Simulation summary

LC-ωPBE-D3(BJ)/SMD//B3LYP-D4 gives the aqueous cleavage of the Si-N bond of Si(OH)3-N(SiH3)2 (a cluster model of silicon nitride) by H2F3⁻ (3 further explicit waters, etchant at 1 mol/L, associative path) (remark: this method missed its lab check) a free energy of the product complex with respect to the isolated reactants at 25 °C of -13.2 kJ/mol.
DLPNO-CCSD(T)/CBS//B3LYP-D4 plus ωB97M-V/SMD solvation gives Si nitride Si-N scission by H3PO4 (Si(NH2)2F-NHSiH3 cluster, aqueous phase) (no further explicit waters, etchant at 1 mol/L, associative path) (remark: this method missed its lab check) a free energy of the product complex with respect to the isolated reactants at 25 °C of -58.2 kJ/mol.
r2SCAN-D4/SMD//B3LYP-D4 predicts that the cleavage of the Ge–O bond by aqueous HF2⁻ in the GeCl(OH)2-OGeH3 cluster model of GeO2 (3 further explicit waters, etchant at 1 mol/L, associative path) (remark: this method missed its lab check) has a free energy of the product complex with respect to the isolated reactants at 25 °C of -17.2 kJ/mol.
PBE0-D3(BJ)/SMD//B3LYP-D4 predicts that the oxidation of the Ge-Si bond in the SiGe cluster model Ge(SiH3)(OH)2-SiH3 by aqueous peracetic acid (3 further explicit waters, etchant at 1 mol/L, multistep oxidation) (remark: this method missed its lab check) has a free energy of the product complex with respect to the isolated reactants at 25 °C of -427.3 kJ/mol.
ωB97M-V/C-PCM//B3LYP-D4 predicts that aqueous-phase scission of the aluminum–oxygen bond in Al(OH)F(H2O)-OAl(OH)2(H2O) (a molecular model for Al2O3) by H2O2 (whose oxygen–oxygen bond stays intact) (3 further explicit waters, etchant at 1 mol/L, a path on which the metal first binds the new group) (remark: this method missed its lab check; includes the metal's uptake of water; the metal may hold too few waters; forms with a further bridge, which can be much lower, were left out) has a free energy of the product complex with respect to the isolated reactants at 25 °C of 10.8 kJ/mol.
r2SCAN-D4/SMD//B3LYP-D4 gives the aqueous cleavage of the Sn-O bond of Sn(OH)3-OGa(OH)2(H2O) (a cluster model of an oxide of In, Ga, Zn or Sn, such as IGZO or ITO) by oxalic acid (3 further explicit waters, etchant at 1 mol/L, a path on which the metal first binds the new group) (remark: this method missed its lab check; includes the metal's uptake of water; the metal may hold too few waters; forms with a further bridge, which can be much lower, were left out) a free energy of the product complex with respect to the isolated reactants at 25 °C of -114.3 kJ/mol.
PBE0-D3(BJ)/SMD//B3LYP-D4 predicts that the aqueous cleavage of the Si-Si bond of Si(OH)2-Si on an edge of a ten-atom cage cut from silicon and capped with H, as on a (100) face (a cluster model of silicon) by F⁻ (3 further explicit waters, etchant at 1 mol/L, associative path) (remark: this method missed its lab check) has a free energy of the product complex with respect to the isolated reactants at 25 °C of -39.6 kJ/mol.
PBE0-D3(BJ)/SMD//B3LYP-D4 gives the aqueous cleavage of the Si-Si bond of Si(OH)3-SiH2OH (a cluster model of silicon) by HF2⁻ (3 further explicit waters, etchant at 1 mol/L, associative path) (remark: this method missed its lab check) a free energy of the product complex with respect to the isolated reactants at 25 °C of -115.5 kJ/mol.
LC-ωPBE-D3(BJ)/SMD//B3LYP-D4 gives the aqueous cleavage of the Si-O bond of SiF2-O in the ring SiF2O(SiH2O)3 (a cluster model of SiO2) by water (3 further explicit waters, in pure water, associative path) (remark: this method missed its lab check) a free energy of the product complex with respect to the isolated reactants at 25 °C of 23.1 kJ/mol.
PBE0-D3(BJ)/SMD//B3LYP-D4 gives hydrolysis of Si(GeH3)(OH)2–GeH3 (a cluster mimicking SiGe) at the Si–Ge bond promoted by H3PO4(aq) (3 further explicit waters, etchant at 1 mol/L, associative path) (remark: this method missed its lab check) a free energy of the product complex with respect to the isolated reactants at 25 °C of -63.9 kJ/mol.
LC-ωPBE-D3(BJ)/SMD//B3LYP-D4 predicts that the aqueous cleavage of the Sn-O bond of Sn(OH)3-OSn(OH)2CH3 (a cluster model of a tin-oxo resist) by HF with H3O⁺ (3 further explicit waters, etchant at 1 mol/L, its parts already together, a path on which the metal first binds the new group) (remark: this method missed its lab check; includes the metal's uptake of water; the metal may hold too few waters; forms with a further bridge, which can be much lower, were left out) has a free energy of the product complex with respect to the isolated reactants at 25 °C of -75.2 kJ/mol.
LC-ωPBE-D3(BJ)/SMD//B3LYP-D4 gives the aqueous cleavage of the Si-O bond of Si(NH2)(OH)2-OSiH3 (a cluster model of silicon oxynitride) by HF2⁻ (3 further explicit waters, etchant at 1 mol/L, associative path) (remark: this method missed its lab check) a free energy of the product complex with respect to the isolated reactants at 25 °C of -6.7 kJ/mol.
ωB97M-V/C-PCM//B3LYP-D4 predicts that the cleavage of the Si–O bond by aqueous HF2⁻ in the Si(OH)3-OSiH3 cluster model of SiO2 (2 further explicit waters, etchant at 1 mol/L, associative path) (remark: this method missed its lab check) has a free energy of the product complex with respect to the isolated reactants at 25 °C of 4.7 kJ/mol.
ωB97M-V/C-PCM//B3LYP-D4 gives Ge–Si bond oxidation in Ge(SiH3)2(OH)-SiH3 (SiGe model cluster) by aqueous HO2⁻ (3 further explicit waters, etchant at 1 mol/L, multistep oxidation) (remark: this method missed its lab check) a free energy of the product complex with respect to the isolated reactants at 25 °C of -449.1 kJ/mol.
ωB97M-V/SMD//B3LYP-D4 predicts that Si nitride Si-N bond cleavage by F⁻ (Si(NH2)3-NHSiH3 cluster, water as solvent) (3 further explicit waters, etchant at 1 mol/L, associative path) (remark: this method missed its lab check) has a free energy of the product complex with respect to the isolated reactants at 25 °C of 9.0 kJ/mol.
r2SCAN-D4/SMD//B3LYP-D4 gives the splitting of the silicon model compound Si(SiH3)(OH)F-SiH3 at the Si-Si bond by the OH⁻ anion in water (3 further explicit waters, etchant at 1 mol/L, associative path) (remark: this method missed its lab check) a free energy of the product complex with respect to the isolated reactants at 25 °C of -133.9 kJ/mol.
PBE0-D3(BJ)/SMD//B3LYP-D4 predicts that F⁻-induced Ge-Si bond rupture with NH4⁺ present in the Ge(SiH3)(OH)2-SiH3 cluster model of SiGe in aqueous media (3 further explicit waters, etchant at 1 mol/L, its parts already together, associative path) (remark: this method missed its lab check) has a free energy of the product complex with respect to the isolated reactants at 25 °C of 18.8 kJ/mol.
PBE0-D3(BJ)/SMD//B3LYP-D4 predicts that the aqueous cleavage of the Si-O bond of SiF3-OSO2OH (a cluster model of SiO2 in sulfuric acid) by H3PO4 (3 further explicit waters, etchant at 1 mol/L, associative path) (remark: this method missed its lab check) has a free energy of the product complex with respect to the isolated reactants at 25 °C of -53.1 kJ/mol.
ωB97M-V/C-PCM//B3LYP-D4 gives the aqueous cleavage of the Si-O bond of Si(OH)3-OCH3 (a cluster model of deposited SiO2) by HF2⁻ (3 further explicit waters, etchant at 1 mol/L, associative path) (remark: this method missed its lab check) a free energy of the product complex with respect to the isolated reactants at 25 °C of -3.2 kJ/mol.
DLPNO-CCSD(T)/CBS//B3LYP-D4 plus ωB97M-V/SMD solvation gives the aqueous cleavage of the Si-N bond of SiF3-NHSiH3 (a cluster model of silicon nitride) by HF with H3O⁺ (3 further explicit waters, etchant at 1 mol/L, its parts already together, associative path) (remark: this method missed its lab check; a structure keeps a stray imaginary mode) a free energy of the product complex with respect to the isolated reactants at 25 °C of -71.6 kJ/mol.
r2SCAN-D4/SMD//B3LYP-D4 gives HF attack on a SiH(GeH3)F-GeH3 cluster representing SiGe with Si–Ge bond rupture in aqueous medium (3 further explicit waters, etchant at 1 mol/L, associative path) (remark: this method missed its lab check) a free energy of the product complex with respect to the isolated reactants at 25 °C of -58.1 kJ/mol.
ωB97M-V/C-PCM//B3LYP-D4 gives the aqueous cleavage of the Sb-O bond of Sb(OH)2-OSb(OH)2 (a cluster model of the native oxide of a III-V compound of Sb) by water (3 further explicit waters, in pure water, associative path) (remark: this method missed its lab check) a free energy of the product complex with respect to the isolated reactants at 25 °C of 20.1 kJ/mol.
LC-ωPBE-D3(BJ)/SMD//B3LYP-D4 gives the aqueous reaction of NH3 with B(OH)2-OSi(OH)3 (a model cluster for borosilicate glass) that breaks the B–O bond (3 further explicit waters, etchant at 1 mol/L, associative path) (remark: this method missed its lab check) a free energy of the product complex with respect to the isolated reactants at 25 °C of 13.1 kJ/mol.
r2SCAN-D4/SMD//B3LYP-D4 gives aqueous-phase scission of the tungsten–oxygen bond in WO2(OH)-OWO2OH (a molecular model for WO3) by H2O2 (whose oxygen–oxygen bond stays intact) (3 further explicit waters, etchant at 1 mol/L, a path on which the metal first binds the new group) (remark: this method missed its lab check; includes the metal's uptake of water; the metal may hold too few waters; forms with a further bridge, which can be much lower, were left out) a free energy of the product complex with respect to the isolated reactants at 25 °C of -27.2 kJ/mol.